First-principles data

formula & space group & system & method & remark & result \\
\hline
CsAgF6 & P42/mcm & - & r2SCAN & - & volume per atom 19.9 Å³ per atom \\
Sc4GeSe3 & I4/mmm & - & r2SCAN & - & volume per atom 20.6 Å³ per atom \\
IrV₂O₅ & No. 1 & - & r2SCAN+U & - & volume per atom 10.6 Å³ per atom \\
NbW₂Mn₄B₄ & No. 139 & - & r2SCAN & - & bulk modulus B0 275 GPa \\
CrMo₂BO₆ & No. 62 & - & r2SCAN+U & - & E_f -2.18 eV per atom \\
Cu2BeO4 & Fd-3m & start: HSE06 & DFT (HSE06) & - & Eg (HSE06 starting point for G₀W₀) 1.74 eV \\
NiGeWO₆ & No. 14 & - & r2SCAN+U & the magnetic order is undecided & net magnetic moment μ 0.00 Bohr magnetons per atom \\
Sc2Ga3N5 & Pmn21 & - & r2SCAN & - & density ρ 5.36 g/cm^3; E_compound − E_competing phases 32 meV per atom; cohesive energy (E_coh) 5.28 eV per atom \\